First-principles data

Calculations on the etch step (*Ge)(*GeH)2Ge• + CF4(g) → (*Ge)(*GeH)2GeF + CF3(g) (the dangling bond taking F from CF4) on H-Ge(110) surface with each top Ge atom singly terminated (1.36 nm² cell) with transition-state theory on RPBE//r2SCAN+rVV10 (remark: r2SCAN+rVV10 missed its lab check on barriers; semilocal DFT tends to lower or remove radicals' barriers) yield a log10 of the rate of crossing the barrier in s⁻¹ (from the gas at 1 Torr, per free site, 25 °C) of -20.9, a log10 of the rate of crossing the barrier in s⁻¹ (from the gas at 1 Torr, per free site, 250 °C) of -10.4 and a log10 of the rate of crossing the barrier in s⁻¹ (from the gas at 1 Torr, per free site, 600 °C) of -4.6.
Calculations on gold replacing silicon (Au<sub>Si</sub>) in hexagonal niobium disilicide [P6<sub>2</sub>22] with RPBE on r2SCAN geometries (remark: not checked against measurements) yield a solution energy (against bulk Au and bulk Si) of 1.63 eV.
Calculations on the etch step (*GeH)(*Si)2Si(OH) + HCl(g) → (*GeH)(*Si)2SiCl + H2O(g) (HCl replacing OH) on OH/H-terminated Si<sub>0.5</sub>Ge<sub>0.5</sub>(100) (OH on Si and H on Ge in each dimer, alternating sides of the row) (at the Si that starts bonded to O at 1.66, Si at 2.35, Si at 2.36 and Ge at 2.47 Å, whose 1.66 Å bond breaks, 1.22 nm² cell) with r2SCAN+rVV10 (remark: one random arrangement of the alloy) yield a change in the cell's outward dipole (at the transition state, from the surface before the step) of -0.01 e Å, a Hirshfeld charge of the reacting Si atom (at the transition state) of 0.15 e, a Hirshfeld charge of the reacting O atom (at the transition state) of -0.15 e, a Hirshfeld charge of the reacting Cl atom (at the transition state) of -0.21 e, a Hirshfeld charge of the reacting H atom (at the transition state) of 0.16 e and a change in the cell's outward dipole (after the step, with any gaseous product gone, from the surface before the step) of -0.13 e Å.
With HSE06, we obtain for vanadium replacing silicon next to sulfur replacing carbon in 4H-carborundum (4H polytype, charge 0, spin 3/2, on the quasi-cubic site of C and the quasi-cubic site of Si, about Cs symmetry, nucleus: V with 4 C at 2.02 to 2.49 Å and 1 S at 2.30 Å, part of the defect and with the most spin) (remark: transition-metal guests' couplings missed their lab check; the orbital term is left out, and may be large) a principal ⁵¹V hyperfine value (smallest in size) of -63.3 MHz, a principal ⁵¹V hyperfine value (middle in size) of -67.9 MHz, a principal ⁵¹V hyperfine value (largest in size) of -86.0 MHz and a core-polarization part of the isotropic ⁵¹V hyperfine coupling of -180 MHz.
With RPBE//rev-vdW-DF2, we obtain for CH<sub>3</sub>N(CH<sub>2</sub>)CH<sub>3</sub>(a) → CH<sub>3</sub>N(CH<sub>2</sub>)CH<sub>2</sub>(a) + H(a) on the Al-terminated (10-11) face of Ni<sub>2</sub>Al<sub>3</sub> an activation barrier from the adsorbed reactant of 1.49 eV.
With r2SCAN+rVV10, we obtain for B<sub>2</sub>H<sub>6</sub> adsorbate on a hydroxylated monoclinic HfO<sub>2</sub>(001) surface with a bridging OH coverage of 7.6 per nm² (coverage 0.95 per nm², intact) (remark: not checked against measurements; at best metastable, as a reacted form is lower in r2SCAN+rVV10) an adsorption energy (negative if bound) of -0.43 eV.
Calculations on PtF<sub>6</sub>(ads) → PtF<sub>5</sub>(ads) + F(ads) on the Pt(111) surface with harmonic transition-state theory on RPBE//rev-vdW-DF2 yield a log10 of the forward rate constant in s⁻¹ (200 °C) of 3.4, a log10 of the forward rate constant in s⁻¹ (300 °C) of 5.1, a log10 of the forward rate constant in s⁻¹ (400 °C) of 6.3, a log10 of the backward rate constant in s⁻¹ (300 °C, per site at unit coverages) of 4.3 and a log10 of the reaction probability per collision from the gas (300 °C) of 0.0.
With ωB97X-D3(BJ), we obtain for the protolytic elimination of HCl from Mo(OH)<sub>2</sub>Cl<sub>2</sub> + H<sub>2</sub>O to form Mo(OH)<sub>3</sub>Cl in the gas phase an activation entropy at 298 K and 1 bar (from separated reactants, triplet path) of -159.9 J/(mol K) and a zero-point contribution to the activation enthalpy (from separated reactants, triplet path) of -3.6 kJ/mol.
With r2SCAN+rVV10, we obtain for the etch step *GaF + HF(g) → *GaF-F + H (on 1 O), where F is shared with In (HF splitting its H-F bond; once the site has reacted with 1 HF) on pristine amorphous InGaZnO<sub>4</sub> (at a site with one Ga that starts bonded to O at 1.87, O at 1.89, O at 1.90, O at 1.94 and F at 2.20 Å, 1.16 nm² cell) (remark: one patch of a glass that a learned potential made; the reference surface relaxed to a lower form; the saddle covers only a later part of the step; charges from the smooth valence density) a Bader charge of the reacting O atom at the transition state of -1.32 e, a Bader charge of the reacting Ga atom at the transition state of 1.95 e, a Bader charge of the reacting F atom at the transition state of -0.78 e and a Bader charge of the reacting H atom at the transition state of 0.69 e.
Calculations on monoclinic ZrO<sub>2</sub>, space group P21/c, with Sc on 12.5% and W on 6.25% of cation sites (stress-free, one quasi-random Zr26Sc4W2O64 cell) with LDA (remark: not checked against measurements) yield an energy relative to the polar Pca21 phase of -50.5 meV per formula unit.
Calculations on Tc on Zr's site in monoclinic ZrO2 [P21/c] (charge -3, spin 1, about C1 symmetry, nucleus: Zr with 7 O at 2.05 to 2.29 Å, 3.19 Å from the atom with the most spin) with DD-PBE0 on HSE06 geometries (remark: hardly checked against measurements for such a metal; this charge is never the stable one; the ground state is unsure; the isotropic part is numerically unsure by about 3 MHz; the isotropic part lacks core polarization) yield an isotropic ⁹¹Zr hyperfine coupling a of -6.23 MHz.
Calculations on a free-standing 1.83 nm thick (001) film of ZrSi2 [Cmcm] (10 atomic layers, 300 K, current along [1-10]) with PBEsol + non-self-consistent spin-orbit coupling on rescaled r2SCAN geometries (remark: not checked against measurements) yield a ballistic conductance per width of 4.27 G₀/nm, a ballistic conductance per cross-sectional area of 0.182 ×10¹⁵ S/m², a ratio to the bulk's ballistic conductance per area of 0.755 and a ratio to the bulk's conductivity (at the same constant relaxation time) of 0.423.
With harmonic transition-state theory on RPBE//rev-vdW-DF2, we obtain for the reaction Ti(N(CH3)2)3(Cp)* → Ti(cyclo[CCHCHCHCH])(N(CH3)2)3* + H* on Si-terminated C54-TiSi2(111) precovered with 8.8 Si per nm² (1.82 nm² cell) (remark: the search may have missed a lower arrangement of the layer; the barrier may be too low, as DFT didn't follow the whole path; may be too fast, as any rise to the separated fragments isn't counted) a log10 of the reaction probability per collision from the gas (300 °C) of -22.9.
Calculations on the etch step (*Si)(*SiH)2SiH + H(g) → Si-H-Si, with the radical bridging the two atoms whose bond has parted (H• breaking the Si-Si chain bond) on H-Si(110) surface with each top Si atom singly terminated (1.25 nm² cell) with r2SCAN+rVV10 (remark: not checked against measurements) yield a reaction energy (from the separated reactants to the product) of -0.48 eV.
With PBEsol, we obtain for wurtzite GaN with Sr on 4.17% of the cation sites and Sn on 4.17% of the cation sites (stress-free, one quasi-random Ga44Sr2Sn2N48 cell, lowest unconstrained path found for polarization reversal in 48 formula units) (remark: not checked against measurements) a switching barrier of 97.5 meV per formula unit.
Calculations on an O atom (neighbours Ga at 1.92 Å (which has 5 O), In at 2.06 Å (5 O), In at 2.19 Å (5 O); 2.34 Å from the defect) at interstitial H (charge -1; as H on metal; nearest metals Zn at 1.6 Å, In at 1.9 Å, Zn at 2.4 Å, Zn at 2.5 Å and Ga at 2.9 Å) in amorphous phase of In-Ga-Zn-O with 2:1:3 cation stoichiometry with r2SCAN (remark: not checked against measurements; a learned potential made the glass; usually not the lowest form at this charge; without the cell's charged background, about 0.2 eV higher per unit of positive charge; with the core hole its sign may differ) yield an initial-state O 1s binding-energy shift (relative to its element's mean in the defect-free film) of -0.89 eV and an initial-state O 1s binding-energy shift (relative to the same atom without the defect) of -0.54 eV.
With RPBE//rev-vdW-DF2, we obtain for Ti(N(CH<sub>3</sub>)<sub>2</sub>)3 on an Si/Ti-terminated Ti<sub>5</sub>Si<sub>3</sub>(0001) slab (remark: the same calculation in rev-vdW-DF2 missed its lab check; the program warned about an electronic state) a formation energy (against Ti(s), CH4(g), NH3(g) and H2(g)) of 4.61 eV.
Calculations on the etch step HF(g) → F (on 1 Ga) + H (on 1 P) (HF splitting its H-F bond, starting over Ga and P) on GaP (110) surface, no adsorbates (1.25 nm² cell) with transition-state theory on r2SCAN+rVV10 (remark: not checked against measurements) yield a log10 of the rate constant of crossing the barrier in s⁻¹ (from the adsorbed state, 25 °C) of 11.6, a log10 of the rate constant of crossing the barrier in s⁻¹ (from the adsorbed state, 250 °C) of 12.0 and a log10 of the rate constant of crossing the barrier in s⁻¹ (from the adsorbed state, 600 °C) of 12.2.
Calculations on Mg on Ga's site next to Mn on Ga's site in wurtzite GaN [P63mc] (charge -1, spin 2, about Cs symmetry, nucleus: Ga with 4 N at 1.95 to 1.96 Å, 3.17 Å from the atom with the most spin, mean of 2 alike) with r2SCAN on HSE06 geometries yield a quadrupole coupling eQVzz/h of ⁶⁹Ga of 2.55 MHz and a net spin on the atom (in its Voronoi cell) of 0.004 electrons.
Calculations on layered hexagonal (held flat) GaN with Be on 16.7% of the cation sites and Ge on 16.7% of the cation sites (stress-free, one quasi-random Ga32Be8Ge8N48 cell) with PBEsol (remark: the same calculation in HSE06 missed its lab check) yield a theoretical band gap (counting any defect levels) of 0.91 eV.
Calculations on an O atom (bonded to 4 Zn; 2.95 Å from the defect) at interstitial H (charge -1; as H on metal; nearest metals Zn at 1.7 Å, Zn at 1.8 Å, Zn at 1.9 Å, Zn at 2.6 Å and Zn at 3.3 Å) in amorphous Ga-Zn oxide (Ga:Zn = 1:2) with HSE06 on r2SCAN geometries (remark: such values missed their lab check; a learned potential made the glass; usually not the lowest form at this charge) yield a quadrupole coupling C_Q of ¹⁷O of 2.10 MHz.
With r2SCAN+rVV10, we obtain for the ligand transfer F* + HCOOH → HCOO* + HF, which hands HCOO to a top Zn atom (originally bonded to 5 F) on (110) ZnF<sub>2</sub> (1.65 nm² cell) a zero-point correction to the activation barrier (from the adsorbed state) of -0.08 eV, a zero-point correction to the transition-state energy (relative to the separated reactants) of -0.06 eV and a zero-point correction to the adsorption energy before reaction of 0.02 eV.
With harmonic transition-state theory on r2SCAN+rVV10//rev-vdW-DF2, we obtain for acac loss from adsorbed Ru(acac)2(CO)<sub>2</sub>, giving Ru(acac)(CO)<sub>2</sub>* and acac*, over Ru(10-15) at a precoverage of 8.9 H atoms per nm² (1.69 nm² cell, acac: acetylacetonate) (remark: the same calculation in rev-vdW-DF2 missed its lab check on clean surfaces' barriers; the barrier may be too high, as the path starts above the reactants' lowest state; DFT didn't follow the whole path; may be too fast, as any rise to the separated fragments isn't counted) a log10 of the forward rate constant in s⁻¹ (200 °C) of 7.6, a log10 of the forward rate constant in s⁻¹ (300 °C) of 8.5 and a log10 of the forward rate constant in s⁻¹ (400 °C) of 9.1.
With PBEsol on rescaled r2SCAN geometries, we obtain for a free-standing 0.67 nm thick (100) film of tetragonal niobium monophosphide [I4<sub>1</sub>md] (4 atomic layers, with 2.6 H atoms/nm² adsorbed in an ordered layer on the top face, 300 K, current along [001]) (remark: not checked against measurements) a ballistic conductance per width (Fermi level shifted by -0.2 eV) of 1.03 G₀/nm, a ballistic conductance per width (Fermi level shifted by -0.1 eV) of 1.75 G₀/nm, a ballistic conductance per width (Fermi level shifted by +0.1 eV) of 2.80 G₀/nm and a ballistic conductance per width (Fermi level shifted by +0.2 eV) of 1.88 G₀/nm.